Simulation summary

Task: estimate the DFT (LDA) result for polar orthorhombic ZrO2 (space group 29) with cation-site B at 12.5% and compensating O vacancies on 3.12% of the O sublattice (at zero stress, single quasirandom Zr28B4O62 supercell without domain walls, tensor axes: 1 long axis, 3 along P (P = 0 in fluorite)) (remark: not checked against measurements; the polar phase is strongly distorted).
Answer: piezoelectric constant e33 -0.70 C/m², piezoelectric constant e31 -0.29 C/m², piezoelectric constant e32 -0.43 C/m², piezoelectric constant e15 -0.04 C/m² and piezoelectric constant e24 0.53 C/m²

Q: What does DFT-r2SCAN give for Al substituting for Co at the B20 CoSi(001)/O-terminated α-quartz SiO2(0001) coincidence interface (one impurity atom per 1.54 nm², near-coincidence match of 8:7 surface cells, in-plane rotation 0°, misfit accommodated by straining SiO2 2.9% and 1.8%) (remark: not checked against measurements; an idealized interface, with no sites tried inside the SiO2; the partner has distorted; the host has moments that may be an artifact; the interface was relaxed in a higher electronic state; the fracture surfaces are metastable; the conductor would break within itself first; the bare oxygen-rich face may have a lower form)?
A: The free-surface segregation energy from a substitutional site in bulk CoSi (negative if bound) (solute on the CoSi fracture surface) is -3.05 eV.